[r2SCAN] lanthanum iridium germanide La3Ir2Ge4 [C2/m, no. 12]: number of 5d electrons per lanthanum atom in filled states = 2.2, occupied La 5d band center relative to the Fermi level = -2.55 eV, number of 4f electrons per lanthanum atom in filled states = 0.2, occupied La 4f band center relative to the Fermi level = -1.76 eV, number of 5d electrons per iridium atom in filled states = 8.0, occupied Ir 5d band center relative to the Fermi level = -3.05 eV